scalar-relativistic r2SCAN predicts that an isolated pair of neutral Ca and Te atoms (lowest electronic state found, classical scattering by the repulsive part of the potential, by centre-of-mass energy) (remark: not checked against measurements) has a transport cross-section σ_tr at E = 100 eV of 4.93 Å², a transport cross-section σ_tr at E = 300 eV of 2.91 Å², a transport cross-section σ_tr at E = 1000 eV of 1.45 Å² and a transport cross-section σ_tr at E = 3000 eV of 0.722 Å².
LDA predicts that perovskite (SrTiO3)_8 containing 1 Ti-site Ta and 1 O-site N (lowest-energy configuration found, zero stress, space group P1) (remark: not checked against measurements) has a calculated bandgap energy of 1.6 eV.